Calculated properties

Formula  Space group  Case  Functional  Remark  Result
tetragonal LaPdMnGe<sub>2</sub> (lanthanum palladium manganese germanide)  I-4m2  biaxially strained by +2% in the (110) plane  DFT-PBEsol  -  lowest ω<sub>opt</sub>(Γ) (< 0 if imaginary) 69.24 cm-1
orthorhombic Ag<sub>2</sub>CaSi<sub>4</sub>SrZn<sub>2</sub>  C222  -  MACE-MPA-0 (machine-learned potential)  -  bulk modulus B 66 GPa
spinel Al<sub>2</sub>CdO<sub>4</sub>  Fd-3m  -  DFT-r2SCAN  -  ε<sub>s</sub> 9.2
monoclinic Mo-Cu compound MoCu  P2<sub>1</sub>/m  -  DFT-r2SCAN  -  volume per atom 13.6 Å^3/atom
rhombohedral BSe  R-3m  biaxially strained by +0.8% in the (0001) plane  rev-vdW-DF2  -  strain energy per atom 1.661 meV/atom; average in-plane stress (tensile positive) 2.076 GPa
monoclinic LuYO<sub>4</sub> (lutetium yttrium oxide)  Cm  -  BLYP  -  heat of formation -3.12 eV atom⁻¹
rhombohedral Mg-Sn compound MgSn<sub>2</sub>  R-3m  -  vdW-DF2  -  lowest ω<sub>opt</sub>(Γ) (< 0 if imaginary) 100.3 cm-1
rhombohedral Lu<sub>6</sub>CoO<sub>12</sub> (lutetium cobalt oxide)  R-3  -  DFT-r2SCAN  without LO-TO splitting  highest optical phonon frequency at Γ 613 cm-1